DFT results

formula; symmetry; case; functional; result
Ru2CoNiGe4(010) surface; Cm, no. 8; film 7.5 angstroms in thickness; HSE06; vacuum work function 4.7 eV
PtCu6; R-3m, no. 166; point defect Ag_{Pt}, on 1 of 4 sublattice sites; r2SCAN+SOC; DOS within ~0.4 eV of EF 0.295 states/eV per atom
Sr2CN2F2(11-20) surface; P-3m1, no. 164; film 6.0 angstroms in thickness; PBEsol; electron affinity 1.2 eV
Mg3La2Zn3(11-20) surface; R3m, no. 160; film 5.0 angstroms in thickness; HSE06; calculated band gap Eg 0.0 eV
BaCaZnP2; Cmc2_1, no. 36; point defect Sr_{Ca}, on 1 of 12 sublattice sites; HSE06; "calculated max. energy gap near EF 1.324 eV; calculated occupied-unoccupied gap 1.324 eV"
L12 Fe3Pt; Pm-3m, no. 221; point defect Cr_{Fe}, on 1 of 24 sublattice sites; PBEsol+DMFT; "largest long-lived d-shell local moment in the paramagnetic state 2.145 μ_B; largest instantaneous d-shell magnetic moment 2.568 μ_B"
VCuAl; -; thin film exposing the (001) face, approximately 8 Å thick, with Au on the outermost Cu sites; r2SCAN; vacuum work function 4.9 eV
Sc2TeSe; P63/mmc; -; PBEsol; "DOS within ~0.4 eV of EF 0.440 states/eV per atom; modulus of rigidity (Hill average) 44.53 GPa; VRH Young's modulus 113.2 GPa; elastic tensor component C11 119.8 GPa; elastic tensor component C12 57.39 GPa; elastic tensor component C13 63.62 GPa"